Computed values

According to r2SCAN+rVV10, K2LiRhBr6 (P-3m1, no. 164) has a conduction-band effective mass of 1.10 m_e.

At the r2SCAN+U level, TlNiO3 perovskite (P2_1/c, no. 14) shows a conduction-band effective mass of 0.76 m_e.

According to r2SCAN+U, Tl2ZnVF6 (Fm-3m, no. 225) has a conduction-band effective mass of 0.46 m_e.

According to r2SCAN, K3Ir(CN)6 (Pbcn, no. 60) has a conduction-band effective mass of 2.80 m_e.